First-principles data

MACE-MPA-0 (machine-learned potential) run on CdBa2O3 (Pnma) (remark: without LO-TO splitting) finished: top zone-centre optical mode = 407 cm-1
EAM (force field) run on Al3Mo4 (Fmmm) (remark: doubtful: it relaxed to a cell whose proportions differ from the given one's by over 8%; without LO-TO splitting) finished: top zone-centre optical mode = 273 cm-1